{"formula": "Zr3WMo2N6", "sg": "P3m1", "case": "at 10 GPa", "xc": "DFT (r2SCAN)", "electronic DOS in a window of about ±0.4 eV centered on the Fermi energy [states/eV per atom]": 0.408}